Calculated properties

Within HSE06 hybrid DFT, a Si dangling bond (backed by three O) with added H near the interface of SiO2 on Si0.5Ge0.5(001) strained to Si (3.2 Å into the amorphous SiO2 from interface 2) (remark: one site in one model; a lower structure may be missing; this method missed its lab check) is found to have a H binding energy, EF at the top of the Si0.5Ge0.5 valence band, reference interstitial H 5.4 Å into amorphous SiO2, positive when bound of 3.24 eV, a H binding energy (positive if bound) relative to interstitial H 5.4 Å into amorphous SiO2, Fermi level at mid-gap of Si0.5Ge0.5 of 3.61 eV and an Eb (>0 bound) vs. interstitial H at 5.4 Å in a-SiO2, EF = E_CBM(Si0.5Ge0.5) of 3.49 eV.